Task: estimate the PBEsol result for ZrSiSb₂ (Amm2).
Answer: ΔE_f -0.47 eV/atom

Q: What does PET-OMat-S (machine-learned potential) give for La₂RhTe (R3̄m)?
A: The ΔE_f is -1.12 eV/atom.